## Pb5Se4Te (Immm)
DFT-PBEsol results
frequency of the lowest Γ-point optical mode (negative values denote imaginary frequencies): 20.97 1/cm

## RbTlPb₂Cl₆ (rubidium thallium lead chloride) (R3, rhombohedral), in the KTlPb₂Cl₆ lattice
DFT-HSE06 results
frequency of the lowest Γ-point optical mode (negative values denote imaginary frequencies): 36.55 1/cm

## GePb8C (R3m)
DFT-PBEsol results
frequency of the lowest Γ-point optical mode (negative values denote imaginary frequencies): 11.38 1/cm

## Au₂RbCsBr₂F₄ (Cm, monoclinic), in the CsRbAu₂Cl₂F₄ lattice
DFT-PBEsol results
frequency of the lowest Γ-point optical mode (negative values denote imaginary frequencies): 26.53 1/cm

## intermetallic Pd₃Cd₂ (I4/mmm, tetragonal)
DFT-PBEsol results
frequency of the lowest Γ-point optical mode (negative values denote imaginary frequencies): 92.36 1/cm

## Sn5Si2C (P3m1)
DFT-PBEsol results
frequency of the lowest Γ-point optical mode (negative values denote imaginary frequencies): 30.42 1/cm

## ordered HgS₀.₅Te₀.₅ (R3m, rhombohedral)
DFT-r2SCAN results
frequency of the lowest Γ-point optical mode (negative values denote imaginary frequencies): 14.46 1/cm

## SnBr₂I₂ (C2/c, monoclinic)
r²SCAN+D3(BJ) results
frequency of the lowest Γ-point optical mode (negative values denote imaginary frequencies): 18.53 1/cm

## intermetallic TiZrSn₂Bi₂ (P4mm, tetragonal)
DFT-HSE06 results
frequency of the lowest Γ-point optical mode (negative values denote imaginary frequencies): 66.38 1/cm

## H4NF (P63mc), at 6 GPa
DFT-PBEsol results
frequency of the lowest Γ-point optical mode (negative values denote imaginary frequencies): -63.95 1/cm

## AuBiS₂ (gold bismuth sulfide) (R-3m, rhombohedral), biaxial ε∥ = +0.75%, (0001) plane
DFT-PBEsol results
frequency of the lowest Γ-point optical mode (negative values denote imaginary frequencies): 42.71 1/cm
⟨ε∞⟩: 9.872
polarization-averaged long-wavelength refractive index: 3.142

## Cd₂Li₂BrCl₅ (P1, triclinic)
DFT-PBEsol results
frequency of the lowest Γ-point optical mode (negative values denote imaginary frequencies): 64.13 1/cm
⟨ε∞⟩: 3.740
polarization-averaged long-wavelength refractive index: 1.934

## LaPt₂Ge₂ (lanthanum platinum germanide) (I4/mmm, tetragonal)
rev-vdW-DF2 results
frequency of the lowest Γ-point optical mode (negative values denote imaginary frequencies): -60.34 1/cm

## Al4PAs3 (P-4m2)
GFN1-xTB (tight binding) results
frequency of the lowest Γ-point optical mode (negative values denote imaginary frequencies): 54.46 1/cm

## MgCd3S2Te2 (Cm)
PET-MAD-S 1.6+D3(BJ) (machine-learned potential) results
frequency of the lowest Γ-point optical mode (negative values denote imaginary frequencies): 26.74 1/cm

## Nb₂V₂C₃ (niobium vanadium carbide) (R3m, rhombohedral)
DFT-PBEsol results
frequency of the lowest Γ-point optical mode (negative values denote imaginary frequencies): 80.00 1/cm
phonon-induced electrical resistivity parallel to the basal plane at 300 K: 55.45 μΩ cm
phonon-limited resistivity along the c axis at 300 K: 82.53 μΩ cm
electron-phonon coupling constant λ: 0.635
mean free path of electrons at 300 K: 3.133 nm